Simulation summary

Crystal; Space group; Case; Functional; Remark; Result
amorphous SiO2 between Ru(0001) electrodes with 1.1 more O per nm²; -; "Ru atom (bonded to 1 O at 1.93 Å and 9 Ru at 2.55 to 2.75 Å; bonded to the added O; 4.1 Å into the electrode from the electrode's other outer plane) at interstitial O (3.5 Å into the electrode from the electrode's outer plane) in a stack"; r2SCAN ΔSCF; "atoms' shifts narrowly missed their lab check; one small model of the interface"; core-level Ru 3d binding-energy shift (relative to the same atom without the defect) 0.21 eV
monoclinic HfO2; P21/c; Si_Hf-S_O pair, charge -1, spin 1/2, on the O site with 4 Hf at a mean 2.20 Å, about C1 symmetry, nucleus: O with 3 Hf at 2.04 to 2.18 Å, 4.84 Å from the atom with the most spin; DFT-HSE06; this charge is never the stable one; "principal ¹⁷O hyperfine value (smallest in size) -7.80 MHz; principal ¹⁷O hyperfine value (middle in size) -8.04 MHz; principal ¹⁷O hyperfine value (largest in size) -15.7 MHz; core-polarization part of the isotropic ¹⁷O hyperfine coupling 1.88 MHz"
quartz (SiO2); P3221; Li_i-Ga_Si pair, global-minimum configuration found for each charge state; DD-r2SCAN; not checked against measurements; "lowest principal value of the elastic dipole (positive if it expands the crystal) (charge 0) 1.6 eV; middle principal value of the elastic dipole (positive if it expands the crystal) (charge 0) 2.0 eV; highest principal value of the elastic dipole (positive if it expands the crystal) (charge 0) 6.7 eV"
Al transport along the Σ5 (001) twist grain boundary in fcc Rh; -; -; RPBE; the same calculation in r2SCAN missed its lab check; "migration barrier of the pair of substitutional Al and a vacancy on Rh sites (along [310]) 0.58 eV; migration barrier of the pair of substitutional Al and a vacancy on Rh sites (along [-130]) 0.60 eV; migration barrier of the Al interstitial or interstitialcy (along [310]) 0.61 eV; migration barrier of the Al interstitial or interstitialcy (along [-130]) 0.62 eV"